DFT results

lithium niobate-type MgTiO<sub>3</sub>, temperature: 600
functional: r2SCAN meta-GGA
four-phonon (4ph) share of scattering among the phonons responsible for heat transport at 600 K from the Peierls–Boltzmann equation in r2SCAN: 9 %
κ-weighted median phonon MFP (r2SCAN, BTE, 600 K): 12.3 nm

A-type Y<sub>2</sub>O<sub>3</sub>, temperature: 600
functional: r2SCAN meta-GGA
four-phonon (4ph) share of scattering among the phonons responsible for heat transport at 600 K from the Peierls–Boltzmann equation in r2SCAN: 20 %
κ-weighted median phonon MFP (r2SCAN, BTE, 600 K): 4.6 nm